Calculated properties

gas-phase reaction ZnCl(NSi2H6) → ZnCl + NSi2H6, NSi2H6: disilylamido by ωB97M-V//PBE0-D3(BJ) (remark: not checked against measurements) => bond dissociation enthalpy at 298 K 375.5 kJ/mol, Gibbs energy of reaction at 298 K and 1 bar 324 kJ/mol, Gibbs energy of reaction at 500 K and 1 bar 288 kJ/mol, Gibbs energy of reaction at 700 K and 1 bar 253 kJ/mol
the gas-phase reaction Ru(dmae)3 → Ru(dmae)2 + dmae, dmae: 2-dimethylaminoethoxo by r2SCAN-D4//PBE0-D3(BJ) (remark: not checked against measurements; a ground state's spin is unsure) => bond dissociation enthalpy at 298 K 245.6 kJ/mol
the gas-phase reaction GaCl2(iPr-amd) → GaCl2 + iPr-amd, iPr-amd: N,N'-diisopropylacetamidinato by CCSD(T)//PBE0-D3(BJ) (remark: not checked against measurements) => bond dissociation enthalpy at 298 K 427.7 kJ/mol
gas-phase reaction BiMe2(OiPr) → BiMe2 + OiPr by r2SCAN-D4//PBE0-D3(BJ) (remark: not checked against measurements) => bond dissociation enthalpy at 298 K 243.0 kJ/mol
gas-phase reaction Ge(OiPr)4 → Ge(OiPr)3 + OiPr by ωB97M-V//PBE0-D3(BJ) (remark: not checked against measurements) => bond dissociation enthalpy at 298 K 391.3 kJ/mol, Gibbs energy of reaction at 298 K and 1 bar 327 kJ/mol, Gibbs energy of reaction at 500 K and 1 bar 281 kJ/mol, Gibbs energy of reaction at 700 K and 1 bar 235 kJ/mol
gas-phase reaction GeH2(AsH3) → GeH2 + AsH3 by CCSD(T)//PBE0-D3(BJ) (remark: not checked against measurements) => bond dissociation enthalpy at 298 K 63.8 kJ/mol
the gas-phase reaction ZnCl(hmds) → ZnCl + hmds, hmds: bis(trimethylsilyl)amido by ωB97M(2)//PBE0-D3(BJ) (remark: not checked against measurements) => bond dissociation enthalpy at 298 K 394.4 kJ/mol
gas-phase reaction SnEt → Sn + Et by ωB97M(2)//PBE0-D3(BJ) (remark: spin-orbit coupling is treated only roughly) => bond dissociation enthalpy at 298 K 177.7 kJ/mol
the gas-phase reaction BCl2(OSiH3) → BCl(OSiH3) + Cl by ωB97M(2)//PBE0-D3(BJ) (remark: not checked against measurements) => bond dissociation enthalpy at 298 K 502.5 kJ/mol
gas-phase reaction B(tBu)3 → B(tBu)2 + tBu by ωB97M(2)//PBE0-D3(BJ) (remark: not checked against measurements) => bond dissociation enthalpy at 298 K 318.8 kJ/mol
gas-phase reaction MoMeCl5 → MoCl5 + Me by r2SCAN-D4//PBE0-D3(BJ) => bond dissociation enthalpy at 298 K 48.5 kJ/mol
gas-phase reaction Ni(allyl)2 → Ni(allyl) + allyl by r2SCAN-D4//PBE0-D3(BJ) (remark: not checked against measurements) => bond dissociation enthalpy at 298 K 353.6 kJ/mol
gas-phase reaction SnCl3(OAc) → SnCl3 + OAc by PBE0-D3(BJ) (remark: not checked against measurements) => bond dissociation enthalpy at 298 K 329.2 kJ/mol, reaction entropy at 298 K and 1 bar 190 J/(mol K)
gas-phase reaction TiCp(NEtMe)3 → TiCp(NEtMe)2 + NEtMe by ωB97M(2)//PBE0-D3(BJ) (remark: not checked against measurements) => bond dissociation enthalpy at 298 K 296.1 kJ/mol
gas-phase reaction Zr(NMe2)(OiPr)3 → Zr(OiPr)3 + NMe2 by r2SCAN-D4//PBE0-D3(BJ) (remark: not checked against measurements) => bond dissociation enthalpy at 298 K 333.7 kJ/mol
gas-phase reaction Cu(nacnac)(C2Me2) → Cu(nacnac) + butyne, C2Me2: 2-butyne, butyne: 2-butyne, nacnac: N,N'-dimethyl-2,4-pentanediiminato by PBE0-D3(BJ) (remark: this method missed its lab check) => bond dissociation enthalpy at 298 K 124.5 kJ/mol, reaction entropy at 298 K and 1 bar 173 J/(mol K)
gas-phase reaction BiH2(OtBu) → BiH2 + OtBu by r2SCAN-D4//PBE0-D3(BJ) (remark: not checked against measurements) => bond dissociation enthalpy at 298 K 214.0 kJ/mol
gas-phase reaction YH3 → YH2 + H by ωB97M(2)//PBE0-D3(BJ) (remark: not checked against measurements) => bond dissociation enthalpy at 298 K 295.2 kJ/mol
the gas-phase reaction MoO(NMe2)4 → MoO(NMe2)3 + NMe2 by r2SCAN-D4//PBE0-D3(BJ) (remark: not checked against measurements) => bond dissociation enthalpy at 298 K 151.2 kJ/mol
the gas-phase reaction In(iBu)3 → In(iBu)2 + iBu by PBE0-D3(BJ) (remark: not checked against measurements) => bond dissociation enthalpy at 298 K 237.6 kJ/mol, reaction entropy at 298 K and 1 bar 205 J/(mol K)
gas-phase reaction InH3(py) → InH3 + pyridine, py: pyridine by CCSD(T)//PBE0-D3(BJ) => bond dissociation enthalpy at 298 K 82.8 kJ/mol
gas-phase reaction SiMe3(OtBu) → SiMe2(OtBu) + Me by ωB97M-V//PBE0-D3(BJ) in PySCF => bond dissociation enthalpy at 298 K 397.6 kJ/mol
gas-phase reaction ZnMe2(py) → ZnMe2 + pyridine, py: pyridine by PBE0-D3(BJ) (remark: not checked against measurements) => bond dissociation enthalpy at 298 K 37.4 kJ/mol, reaction entropy at 298 K and 1 bar 148 J/(mol K)
gas-phase reaction Cd(OH) → Cd + OH by ωB97M(2)//PBE0-D3(BJ) (remark: not checked against measurements) => bond dissociation enthalpy at 298 K 141.6 kJ/mol
gas-phase reaction Si(NMe2)(OiPr)3 → Si(OiPr)3 + NMe2 by CCSD(T)//PBE0-D3(BJ) (remark: not checked against measurements) => bond dissociation enthalpy at 298 K 437.2 kJ/mol
gas-phase reaction AlMe2Et → AlMeEt + Me by r2SCAN-D4//PBE0-D3(BJ) (remark: not checked against measurements) => bond dissociation enthalpy at 298 K 319.3 kJ/mol
gas-phase reaction Ni(iPrCp)2 → Ni(iPrCp) + iPrCp by ωB97M-V//PBE0-D3(BJ) (remark: not checked against measurements) => bond dissociation enthalpy at 298 K 340.6 kJ/mol, Gibbs energy of reaction at 298 K and 1 bar 277 kJ/mol, Gibbs energy of reaction at 500 K and 1 bar 233 kJ/mol, Gibbs energy of reaction at 700 K and 1 bar 188 kJ/mol
gas-phase reaction ZrCp2(NMe2)2 → ZrCp2(NMe2) + NMe2 by PBE0-D3(BJ) (remark: not checked against measurements) => bond dissociation enthalpy at 298 K 270.2 kJ/mol, reaction entropy at 298 K and 1 bar 202 J/(mol K)
gas-phase reaction SnMe3(dmp) → SnMe3 + dmp, dmp: 3-dimethylaminopropyl by ωB97M(2)//PBE0-D3(BJ) (remark: not checked against measurements) => bond dissociation enthalpy at 298 K 293.7 kJ/mol
gas-phase reaction GaCl2(SMe) → GaCl2 + SMe by ωB97M-V//PBE0-D3(BJ) (remark: not checked against measurements) => bond dissociation enthalpy at 298 K 314.0 kJ/mol, Gibbs energy of reaction at 298 K and 1 bar 266 kJ/mol, Gibbs energy of reaction at 500 K and 1 bar 231 kJ/mol, Gibbs energy of reaction at 700 K and 1 bar 196 kJ/mol
the gas-phase reaction ReCp(vtms)(CO)2 → ReCp(CO)2 + SiMe3(vinyl), vtms: vinyltrimethylsilane by CCSD(T)//PBE0-D3(BJ) (remark: not checked against measurements) => bond dissociation enthalpy at 298 K 226.0 kJ/mol
gas-phase reaction Mo(OEt)6 → Mo(OEt)5 + OEt by PBE0-D3(BJ) (remark: not checked against measurements) => bond dissociation enthalpy at 298 K 202.0 kJ/mol, reaction entropy at 298 K and 1 bar 222 J/(mol K)